Calculated properties

Co2PdSe4 (P-1), P-1 atomic arrangement; MACE-MPA-0 (machine-learned potential); incompressibility 70 GPa
Mn3PO7 (R3m); SevenNet-0 (machine-learned potential); incompressibility 99 GPa
Mg2MoO4 (C2/c); PET-OMat-S+D3(BJ) (machine-learned potential); incompressibility 44 GPa
Hf2Cu2PbSiAs2 (P-4m2); PBEsol; incompressibility 126 GPa
In3Ga2NAs4 (Cm); PET-OMAD-S (machine-learned potential); incompressibility 67 GPa
CoNi2Pd2 (I4/mmm); EAM (force field); incompressibility 162 GPa
Pb2Cd3SnTe6 (P3m1); PBEsol; incompressibility 51 GPa
In2Al4As5Bi (P3m1); SOGGA; incompressibility 61 GPa
LaBiCu2O4 (P-3m1), at the lattice parameters of LaYCu2O4; HSE06; incompressibility 137 GPa
HfTa2Fe3 (P4/mmm); MACE-MPA-0 (machine-learned potential); incompressibility 176 GPa
SbGaN2 (P-3m1); PBEsol; incompressibility 57 GPa
Nb8Re (I4/mmm); PET-OMat-S (machine-learned potential); incompressibility 186 GPa